Calculated properties

The initial uptake of MoCl5 after the inhibitor trichloro(propyl)silane (100 Pa; a layer with a one-molecule gap in each cell wherever it stays) on bare Mo(110) surface versus an amorphous Si3N4 surface with 4.3 NH2 per nm² and 4.3 NH per nm² (precursor supplied at 10 Pa) was studied in transition-state theory on r2SCAN+rVV10 (no better than guessing on published processes) (remark: this method missed its lab check on sticking probabilities; first steps on ideal surfaces, not a film's selectivity; one patch of a glass that a learned potential made; the slab has a lower form; this approach missed its lab check on selectivity; uptake on Mo(110) may be too high; uptake on Si3N4 is rough), where its log10 of the Mo(110)/Si3N4 uptake rate ratio at 250 °C equals 10.7 and its log10 of the Mo(110)/Si3N4 uptake rate ratio at 400 °C equals 9.6.

One H2O molecule in amorphous HfAl2O5 network (bottleneck geometry for a single cell: centre to nearest atom of the empty glass 1.73 Å, shortest guest–glass separation H···O 1.30 Å) was studied in rev-vdW-DF2 on r2SCAN+rVV10 geometries (remark: not checked against measurements; a learned potential made the glass; for the intact gas, which may also react with the glass; counted from a lower form of the glass), where its energy barrier for diffusion along the easiest path through the glass (highest point minus lowest-energy site) equals 2.14 eV.